When SiB₂O₅ in Pnn2, orthorhombic (no spin) is calculated with GGA-PBE, the density ρ is 1.73 g/cc and the energy of cohesion is 6.58 eV atom⁻¹.

We ran PBE+U on KBaMo₂O₆ in F4̄3m, cubic and found that its density ρ is 5.75 g/cc.

When CaRh2P2 in I4/mmm is calculated with r²SCAN, the density ρ is 6.57 g/cc, the E_hull (compound itself excluded from the hull) is 32 meV per atom, the energy of cohesion is 5.01 eV atom⁻¹ and the electronic DOS g(E_F) is 0.631 per eV per atom.

When Cs₂SrCaBr₆ in C2/m, monoclinic is calculated with r²SCAN+rVV10, the density ρ is 3.98 g/cc, the E_hull (compound itself excluded from the hull) is 14 meV per atom and the energy of cohesion is 3.73 eV atom⁻¹.

We ran r²SCAN+rVV10 on Ti₂TaTc₂ in I4mm, tetragonal and found that its density ρ is 10.20 g/cc, its energy of cohesion is 6.76 eV atom⁻¹ and its electronic DOS g(E_F) is 0.878 per eV per atom.

We ran r²SCAN on Sc3Pd4 in R-3 and found that its density ρ is 7.63 g/cc, its E_hull (compound itself excluded from the hull) is -5 meV per atom, its energy of cohesion is 4.99 eV atom⁻¹ and its electronic DOS g(E_F) is 0.48 per eV per atom.

We ran GGA-PBE on Nb₂MoB₂ in P4/mbm, tetragonal and found that its density ρ is 8.20 g/cc, its E_hull (compound itself excluded from the hull) is -30 meV per atom, its energy of cohesion is 7.23 eV atom⁻¹ and its electronic DOS g(E_F) is 0.28 per eV per atom.

When K₂TaWO₆ in Fm3̄m, cubic is calculated with GGA-PBE, the density ρ is 7.04 g/cc, the E_hull (compound itself excluded from the hull) is 30 meV per atom, the energy of cohesion is 6.08 eV atom⁻¹ and the electronic DOS g(E_F) is 0.17 per eV per atom.

We ran GGA-PBE on LaY₄Co₂ in C2/c, monoclinic and found that its density ρ is 5.67 g/cc, its energy of cohesion is 4.57 eV atom⁻¹ and its electronic DOS g(E_F) is 1.15 per eV per atom.

We ran r²SCAN+U on Li₂V₅O₁₂ in P1, triclinic and found that its density ρ is 2.99 g/cc and its E_hull (compound itself excluded from the hull) is 66 meV per atom.

When SrPdF₄ in I4/mcm, tetragonal is calculated with r²SCAN, the density ρ is 4.95 g/cc, the E_hull (compound itself excluded from the hull) is -6 meV per atom and the energy of cohesion is 4.41 eV atom⁻¹. In the lab, SrPdF4 (I4/mcm) shows a density of 5 g/cm³ (KBrF4 type, X-ray).

When Na₂BaSiO₄ in P1̄, triclinic is calculated with r²SCAN, the density ρ is 3.78 g/cc, the E_hull (compound itself excluded from the hull) is 66 meV per atom and the energy of cohesion is 5.17 eV atom⁻¹.

When CsLiMgSn in Pmn2₁, orthorhombic is calculated with r²SCAN, the density ρ is 3.31 g/cc, the E_hull (compound itself excluded from the hull) is 3 meV per atom and the energy of cohesion is 2.13 eV atom⁻¹.

We ran r²SCAN on Cu₃Mn₂O₃F₃ in P1, triclinic and found that its density ρ is 5.09 g/cc, its E_hull (compound itself excluded from the hull) is 108 meV per atom, its energy of cohesion is 4.29 eV atom⁻¹ and its electronic DOS g(E_F) is 0.19 per eV per atom.

We ran r²SCAN on LaRhIn in P6̄2m, hexagonal and found that its density ρ is 8.49 g/cc, its E_hull (compound itself excluded from the hull) is 15 meV per atom, its energy of cohesion is 4.73 eV atom⁻¹ and its electronic DOS g(E_F) is 0.78 per eV per atom.

We ran r²SCAN on BeGeN₂ in Pmc2₁, orthorhombic and found that its density ρ is 4.96 g/cc and its energy of cohesion is 5.08 eV atom⁻¹.